Computed values

compound	method	remark	thermodynamic threshold (T = 0 K) [eV]
neutral loss of NH2 on electron ionization of gaseous MoCl3(NH2) (products: MoCl3⁺ + NH2 + 2 e⁻)	B2GP-PLYP-D3(BJ)//ωB97X-D3(BJ)	not checked against measurements	12.01
gas-phase negative ion formation via e⁻ + SnFI2 → SnFI⁻ + I	B2GP-PLYP-D3(BJ)//ωB97X-D3(BJ)	not checked against measurements	-0.67
gas-phase dissociative electron attachment e⁻ + InMePh → InMe + Ph⁻	PBE0-D3(BJ)//ωB97X-D3(BJ)	not checked against measurements	0.61
the gas-phase dissociative ionization e⁻ + Ni(OMe) → Ni + OCH3⁺ (rearranged) + 2 e⁻	CCSD(T)//ωB97X-D3(BJ)	not checked against measurements; spin-contaminated	10.02